Q: What does HSE06 give for Ag3RbCs2P2 (space group R-3m)?
A: The theoretical band gap Eg is 2.10 eV.